Computed values

Crystal  Space group  Method  Energy above the rivals' mixture by the RPA [meV per atom]
F5 Tl3 Zn1  P1, no. 1  the RPA on the rivals' mixture (on PBEsol's orbitals)  41